## amorphous ternary oxide containing gallium and zinc in a mole ratio of 1 to 1, 10 non-hydroxyl O atoms (those within 4 Å of the defect) at interstitial H (charge -1; as a hydroxyl; nearest metals Zn at 2.2 Å, Zn at 2.3 Å, Zn at 2.4 Å, Zn at 2.5 Å and Zn at 2.8 Å)
r2SCAN meta-GGA results
remark: not checked against measurements; a learned potential made the glass; metals trap two of the electrons; includes a lasting rearrangement of the glass; without the cell's charged background, about 0.2 eV higher per unit of positive charge
initial-state contribution to the mean oxygen 1s binding-energy shift from the same atoms in the absence of the defect: 0.00 eV

## amorphous multicomponent oxide with In, Ga and Zn cations in a mole ratio of 2:1:3, 11 O atoms (those within 4 Å of the defect) at an O vacancy (charge +2; the missing O was bonded to 2 In and 1 Zn; nearest metals Zn at 2.4 Å, Zn at 2.6 Å, In at 2.7 Å, In at 3.0 Å and In at 3.1 Å)
r2SCAN meta-GGA results
remark: not checked against measurements; a learned potential made the glass; without the cell's charged background, about 0.2 eV higher per unit of positive charge
initial-state contribution to the mean oxygen 1s binding-energy shift from the same atoms in the absence of the defect: 0.11 eV

## amorphous Ga-Zn oxide (Ga:Zn = 5:1), 14 non-hydroxyl O atoms (those within 4 Å of the defect) at interstitial H (charge +1; as a hydroxyl; nearest metals Ga at 2.4 Å, Zn at 2.5 Å, Ga at 3.0 Å, Ga at 3.1 Å and Ga at 3.2 Å)
r2SCAN meta-GGA results
remark: not checked against measurements; a learned potential made the glass; without the cell's charged background, about 0.2 eV higher per unit of positive charge
initial-state contribution to the mean oxygen 1s binding-energy shift from the same atoms in the absence of the defect: 0.24 eV

## amorphous multicomponent oxide with In, Ga and Zn cations in a mole ratio of 3:1:1, 11 non-hydroxyl O atoms (those within 4 Å of the defect) at interstitial H (charge +1; as a hydroxyl; nearest metals Zn at 2.4 Å, In at 2.6 Å, In at 2.7 Å, In at 2.8 Å and In at 3.4 Å)
r2SCAN meta-GGA results
remark: not checked against measurements; a learned potential made the glass; without the cell's charged background, about 0.2 eV higher per unit of positive charge
initial-state contribution to the mean oxygen 1s binding-energy shift from the same atoms in the absence of the defect: 0.10 eV

## amorphous ternary oxide containing gallium and zinc in a mole ratio of 2 to 1, 12 non-hydroxyl O atoms (those within 4 Å of the defect) at interstitial H (charge -1; as a hydroxyl; nearest metals Ga at 2.4 Å, Ga at 2.6 Å, Ga at 2.8 Å, Ga at 2.9 Å and Ga at 3.1 Å)
r2SCAN meta-GGA results
remark: not checked against measurements; a learned potential made the glass; metals trap two of the electrons; without the cell's charged background, about 0.2 eV higher per unit of positive charge
initial-state contribution to the mean oxygen 1s binding-energy shift from the same atoms in the absence of the defect: -0.04 eV

## amorphous multicomponent oxide with In, Ga and Zn cations in a mole ratio of 2:1:2, 14 O atoms (those within 4 Å of the defect) at an O vacancy (charge +2; the missing O was bonded to 1 In, 1 Ga and 1 Zn; nearest metals Ga at 1.9 Å, Zn at 2.0 Å, In at 2.6 Å, Ga at 3.3 Å and Ga at 3.3 Å)
r2SCAN meta-GGA results
remark: not checked against measurements; a learned potential made the glass; includes a lasting rearrangement of the glass; without the cell's charged background, about 0.2 eV higher per unit of positive charge
initial-state contribution to the mean oxygen 1s binding-energy shift from the same atoms in the absence of the defect: 0.15 eV

## amorphous ternary oxide containing indium and gallium in a mole ratio of 1 to 5, 15 O atoms (those within 4 Å of the defect) at an O vacancy holding one H (charge -1; as H on metal; the missing O was bonded to 1 In and 2 Ga; nearest metals Ga at 1.3 Å, Ga at 2.0 Å, In at 2.2 Å, Ga at 3.5 Å and Ga at 3.6 Å)
r2SCAN meta-GGA results
remark: not checked against measurements; a learned potential made the glass; metals trap two of the electrons, and in HSE06 such forms are almost never as stable as charge +1; without the cell's charged background, about 0.2 eV higher per unit of positive charge
initial-state contribution to the mean oxygen 1s binding-energy shift from the same atoms in the absence of the defect: -0.18 eV

## amorphous Ga-Zn oxide (Ga:Zn = 1:5), 9 O atoms (those within 4 Å of the defect) at an O vacancy (charge +2; the missing O was bonded to 1 Ga and 2 Zn; nearest metals Ga at 1.8 Å, Zn at 2.1 Å, Zn at 2.5 Å, Zn at 3.2 Å and Zn at 3.6 Å)
r2SCAN meta-GGA results
remark: not checked against measurements; a learned potential made the glass; without the cell's charged background, about 0.2 eV higher per unit of positive charge
initial-state contribution to the mean oxygen 1s binding-energy shift from the same atoms in the absence of the defect: 0.19 eV

## amorphous multicomponent oxide with In, Ga and Zn cations in a mole ratio of 1:4:1, 10 non-hydroxyl O atoms (those within 4 Å of the defect) at interstitial H (charge -1; as a hydroxyl; nearest metals Zn at 2.4 Å, Ga at 2.5 Å, Zn at 2.6 Å, Ga at 2.6 Å and In at 3.1 Å)
r2SCAN meta-GGA results
remark: not checked against measurements; a learned potential made the glass; metals trap two of the electrons, and in HSE06 such forms are almost never as stable as charge +1; includes a lasting rearrangement of the glass; without the cell's charged background, about 0.2 eV higher per unit of positive charge
initial-state contribution to the mean oxygen 1s binding-energy shift from the same atoms in the absence of the defect: 0.00 eV